DFT results

[DFT-HSE06] MnO (I-4m2): calculated direct band gap = 1.93 eV, volumetric mass density = 4.50 g cm⁻³ [experiment: MnO (cubic, Fm-3m): density = 5.37 g/cm³ (298 K)]